| Compound | Symmetry | System | Functional | Remark | Result |
|---|---|---|---|---|---|
| Al2 Sc1 | Fd-3m | randomly distributed substitutional Al on Sc sites, concentration 18% on the scandium sublattice, 5.9 per 100 sites overall | r2SCAN on PBEsol geometries | - | approximate percentage of the projected density of states at EF on Sc atoms 78 %; approximate percentage of the projected density of states at EF on Al atoms 22 % |
| Co | P63/mmc | H atoms dispersed at random in the lattice interstices, c = 12.0/100 per lattice site, FM starting guess | DFT (PBEsol) | - | approximate percentage of the projected density of states at EF on Co atoms 100 %; approximate percentage of the projected density of states at EF on H atoms 0.0 % |
| Si2 Ta1 | P6222 | randomly distributed substitutional Si on Ta sites, concentration 37% on the tantalum sublattice, 12.2 per 100 sites overall | r2SCAN on PBEsol geometries | the lattice partly rebuilt itself on relaxing | approximate percentage of the projected density of states at EF on Ta atoms 60 %; approximate percentage of the projected density of states at EF on Si atoms 40 % |
| Ni1 Si2 | Fm-3m | randomly distributed substitutional Ni on Si sites, concentration 4% on the silicon sublattice, 2.9 per 100 sites overall | r2SCAN on PBEsol geometries | - | approximate percentage of the projected density of states at EF on Ni atoms 71 %; approximate percentage of the projected density of states at EF on Si atoms 29 % |
| Si1 Ta2 | I4/mcm | random vacancies on the Ta sublattice, concentration 9% on the tantalum sublattice, 6.2 per 100 sites overall | r2SCAN on PBEsol geometries | - | approximate percentage of the projected density of states at EF on Ta atoms 98 %; approximate percentage of the projected density of states at EF on Si atoms 2 % |
| Pd2Si | P-62m | randomly placed interstitial O atoms, 5.8 per 100 lattice sites | r2SCAN on PBEsol geometries | many defects may have changed form on relaxing; a cell changed shape, which a film might not allow | approximate percentage of the projected density of states at EF on Si atoms 12 %; approximate percentage of the projected density of states at EF on Pd atoms 83 %; approximate percentage of the projected density of states at EF on O atoms 5 % |
| Ru2Si (amorphous) | - | melt-quench model | r2SCAN on PBEsol geometries | a learned potential made the glass | rough fraction of the site-projected N(EF) on Ru sites 98 %; rough fraction of the site-projected N(EF) on Si sites 2 % |
| Al2 Cu1 | I4/mcm | O atoms dispersed at random in the lattice interstices, 11.9 defects per 100 lattice sites | r2SCAN on PBEsol geometries | a cell changed shape, which a film might not allow | approximate percentage of the projected density of states at EF on Cu atoms 56 %; approximate percentage of the projected density of states at EF on Al atoms 38 %; approximate percentage of the projected density of states at EF on O atoms 6 % |
| amorphous Ta48Si12N40 | - | melt-quenched | r2SCAN on PBEsol geometries | a learned potential made the glass | rough fraction of the site-projected N(EF) on Ta sites 87 %; rough fraction of the site-projected N(EF) on Si sites 3 %; rough fraction of the site-projected N(EF) on N sites 10 % |
| W | Im-3m | randomly placed P atoms on W sites, 6.0 per 100 lattice sites | r2SCAN on PBEsol geometries | - | approximate percentage of the projected density of states at EF on W atoms 98 %; approximate percentage of the projected density of states at EF on P atoms 2 % |
| Si1 Ti1 | Pnma | O atoms dispersed at random in the lattice interstices, 6.2 defects per 100 lattice sites | r2SCAN on PBEsol geometries | - | approximate percentage of the projected density of states at EF on Ti atoms 93 %; approximate percentage of the projected density of states at EF on Si atoms 5 %; approximate percentage of the projected density of states at EF on O atoms 2 % |
| Al3 Sc1 | Pm-3m | H atoms dispersed at random in the lattice interstices, c = 5.8/100 per lattice site, initialized at the position found in a DFT site search | r2SCAN on PBEsol geometries | the interstitials may not be on their most stable site | approximate percentage of the projected density of states at EF on Sc atoms 67 %; approximate percentage of the projected density of states at EF on Al atoms 33 %; approximate percentage of the projected density of states at EF on H atoms 0.0 % |
| Mo3 Si1 | Pm-3n | anti-site disordering, degree of long-range order η = 0.89, 1 for perfect order, 0 for a random alloy | r2SCAN on PBEsol geometries | - | approximate percentage of the projected density of states at EF on Si atoms 2 %; approximate percentage of the projected density of states at EF on Mo atoms 98 % |
| Si2 Ti1 | Cmcm | O atoms dispersed at random in the lattice interstices, 12.1 defects per 100 lattice sites | r2SCAN on PBEsol geometries | a cell changed shape, which a film might not allow | approximate percentage of the projected density of states at EF on Ti atoms 77 %; approximate percentage of the projected density of states at EF on Si atoms 20 %; approximate percentage of the projected density of states at EF on O atoms 3 % |
| Ni2Si | Pnma | randomly placed Si atoms on Ni sites, 12.0 per 100 lattice sites, or 18% of the Ni sites | r2SCAN on PBEsol geometries | many defects may have changed form on relaxing; a cell changed shape, which a film might not allow | approximate percentage of the projected density of states at EF on Si atoms 14 %; approximate percentage of the projected density of states at EF on Ni atoms 86 % |
| Ta | Im-3m | randomly placed Si atoms on Ta sites, 6.0 per 100 lattice sites | r2SCAN on PBEsol geometries | - | approximate percentage of the projected density of states at EF on Ta atoms 100 %; approximate percentage of the projected density of states at EF on Si atoms 0.0 % |
| Mo1 Si2 | I4/mmm | randomly distributed substitutional Si on Mo sites, concentration 37% on the molybdenum sublattice, 12.2 per 100 sites overall | r2SCAN on PBEsol geometries | the lattice partly rebuilt itself on relaxing | approximate percentage of the projected density of states at EF on Mo atoms 56 %; approximate percentage of the projected density of states at EF on Si atoms 44 % |
| Al3 Ir1 | P63/mmc | anti-site disordering, degree of long-range order η = 0.00, 1 for perfect order, 0 for a random alloy | r2SCAN on PBEsol geometries | the perfect host distorts too; the lattice partly rebuilt itself on relaxing; a cell changed shape, which a film might not allow; not fully relaxed | approximate percentage of the projected density of states at EF on Al atoms 32 %; approximate percentage of the projected density of states at EF on Ir atoms 68 % |
| Al1 Cu1 | C2/m | random vacancies on the Cu sublattice, concentration 6% on the copper sublattice, 3.0 per 100 sites overall | r2SCAN on PBEsol geometries | - | approximate percentage of the projected density of states at EF on Al atoms 28 %; approximate percentage of the projected density of states at EF on Cu atoms 72 % |
| amorphous OsAl | - | melt-quenched | r2SCAN on PBEsol geometries | a learned potential made the glass | rough fraction of the site-projected N(EF) on Os sites 96 %; rough fraction of the site-projected N(EF) on Al sites 4 % |
| PtSi (amorphous) | - | melt-quench model | r2SCAN on PBEsol geometries | a learned potential made the glass | rough fraction of the site-projected N(EF) on Pt sites 77 %; rough fraction of the site-projected N(EF) on Si sites 23 % |
| Mo2 N1 | I41/amd | randomly distributed substitutional Al on Mo sites, concentration 9% on the molybdenum sublattice, 6.2 per 100 sites overall | r2SCAN on PBEsol geometries | the perfect host distorts too; even the perfect host changes shape in PBEsol, so it may not keep this structure | approximate percentage of the projected density of states at EF on Mo atoms 94 %; approximate percentage of the projected density of states at EF on N atoms 6 %; approximate percentage of the projected density of states at EF on Al atoms 0.0 % |
| Cu | Fm-3m | randomly placed interstitial C atoms, 5.8 per 100 lattice sites | r2SCAN on PBEsol geometries | - | approximate percentage of the projected density of states at EF on Cu atoms 95 %; approximate percentage of the projected density of states at EF on C atoms 5 % |
| Al1 Ru1 | Pm-3m | random vacancies on the Ru sublattice, concentration 6% on the ruthenium sublattice, 2.8 per 100 sites overall | r2SCAN on PBEsol geometries | - | approximate percentage of the projected density of states at EF on Ru atoms 100 %; approximate percentage of the projected density of states at EF on Al atoms 0.0 % |
| Al | Fm-3m | randomly placed interstitial N atoms, 2.9 per 100 lattice sites | r2SCAN on PBEsol geometries | - | approximate percentage of the projected density of states at EF on Al atoms 96 %; approximate percentage of the projected density of states at EF on N atoms 4 % |
| N1 Zr1 | Fm-3m | randomly distributed substitutional Al on Zr sites, concentration 24% on the zirconium sublattice, 12.0 per 100 sites overall | r2SCAN on PBEsol geometries | - | approximate percentage of the projected density of states at EF on Zr atoms 82 %; approximate percentage of the projected density of states at EF on N atoms 17 %; approximate percentage of the projected density of states at EF on Al atoms 1 % |
| N1 Ta2 | P-3m1 | randomly distributed substitutional Al on Ta sites, concentration 9% on the tantalum sublattice, 6.1 per 100 sites overall | r2SCAN on PBEsol geometries | - | approximate percentage of the projected density of states at EF on Ta atoms 94 %; approximate percentage of the projected density of states at EF on N atoms 6 %; approximate percentage of the projected density of states at EF on Al atoms 0.0 % |
| C1 Ti1 | Fm-3m | random vacancies on the C sublattice, concentration 12% on the carbon sublattice, 5.8 per 100 sites overall | r2SCAN on PBEsol geometries | - | approximate percentage of the projected density of states at EF on Ti atoms 88 %; approximate percentage of the projected density of states at EF on C atoms 12 % |
| NiSi | Pnma | randomly placed C atoms on Si sites, 12.0 per 100 lattice sites, or 24% of the Si sites | r2SCAN on PBEsol geometries | many defects may have changed form on relaxing; not fully relaxed | approximate percentage of the projected density of states at EF on Ni atoms 80 %; approximate percentage of the projected density of states at EF on Si atoms 13 %; approximate percentage of the projected density of states at EF on C atoms 7 % |
| IrSi | Pnma | randomly placed Si atoms on Ir sites, 12.0 per 100 lattice sites, or 24% of the Ir sites | r2SCAN on PBEsol geometries | a cell changed shape, which a film might not allow | approximate percentage of the projected density of states at EF on Si atoms 27 %; approximate percentage of the projected density of states at EF on Ir atoms 73 % |
| Al2 Ti1 | Cmmm | randomly distributed substitutional Ti on Al sites, concentration 9% on the aluminum sublattice, 6.2 per 100 sites overall | r2SCAN on PBEsol geometries | run without spin, though such a defect may be magnetic | approximate percentage of the projected density of states at EF on Ti atoms 94 %; approximate percentage of the projected density of states at EF on Al atoms 6 % |
| ZrSi2 | Cmcm | randomly placed interstitial O atoms, 2.9 per 100 lattice sites | r2SCAN on PBEsol geometries | - | approximate percentage of the projected density of states at EF on Zr atoms 68 %; approximate percentage of the projected density of states at EF on Si atoms 30 %; approximate percentage of the projected density of states at EF on O atoms 1 % |